DFT results

According to GGA-PBEsol, Zr₄C₂AsSe in P-6m2 has an atomic volume of 16 A^3/atom.
At the LDA level, Rb₂AsGeH in P2₁/m shows an atomic volume of 27 A^3/atom.
According to rev-vdW-DF2, Sn3PtS3Se5 in P3m1 has an atomic volume of 24 A^3/atom.
At the r²SCAN level, LaTiNO₂ in Pmma shows an atomic volume of 12 A^3/atom.
According to r²SCAN, ordered TiSi₀.₇₅Ge₀.₂₅ in P2/m ([100] axis strained uniaxially by +3%) has an atomic volume of 15 A^3/atom.
At the r²SCAN level, Sr₅N₂Se₂ in C2/m (at 6 GPa) shows an atomic volume of 24 A^3/atom.
At the rev-vdW-DF2 level, TaW₃Se₈ in Pmm2 shows an atomic volume of 21 A^3/atom.
According to GGA-PBEsol, Y₇LuC₃N in R3m (at 3 GPa) has an atomic volume of 21 A^3/atom.
At the GAM level, Pt₅GeP in P4/mmm shows an atomic volume of 15 A^3/atom.
According to PET-MAD-S 1.6 (machine-learned potential), In3Al2Sb3P2 in C2/m has an atomic volume of 23 A^3/atom.
At the r²SCAN+D3(BJ) level, Hf₂ZrNbS₈ in P3m1 (at 8 GPa) shows an atomic volume of 19 A^3/atom.
At the rVV10 level, SnS2 in R-3m shows an atomic volume of 26 A^3/atom.